Computed values

Compound & Symmetry & Case & Theory & Remark & Result \\
\hline
Ag$_{3}$Cu (110) surface & P4/mmm & 4.0 Å film & DFT (PBEsol) & doubtful & electronic density of states near the Fermi level (within about 0.2 eV) 0.277 states/eV per atom \\
CaPt3P & I4mm & (100) surface, 4.0 Å film & HSE06 hybrid DFT & - & electronic density of states near the Fermi level (within about 0.2 eV) 0.296 states/eV per atom \\
VFeGa & - & (110)-cut slab, about 10 Å thick, with In for the outermost Ga & r2SCAN meta-GGA & doubtful & electronic density of states near the Fermi level (within about 0.2 eV) 0.547 states/eV per atom; spin polarization around the Fermi energy -0.85 %; maximum local spin moment 2.256 μB \\
ReO$_{3}$ (10$\bar{1}$0) surface & P6/mmm & 15.4 Å film & OFR2 & - & electronic density of states near the Fermi level (within about 0.2 eV) 0.246 states/eV per atom \\